p(2×1)-O/Mo(110) (0.5 ML, threefold hollow), surface Mo atom (bonded to O and 10 Mo, and to C of the adsorbate; 1.0 Å below the adsorbate-free surface's top heavy atom; one of 2 alike) beside reacted Mo(CO)6 (split into C5MoO5 (on Mo and O) and CO (on Mo)), adsorption density 0.89 nm⁻² by r²SCAN+rVV10 (remark: other products may be lower) -> Mo-O bond distance 2.07 Å, shortest Mo–Mo bond 2.61 Å, longest Mo-Mo bond distance 3.31 Å, Mo(surface)-C(adsorbate) bond distance 2.01 Å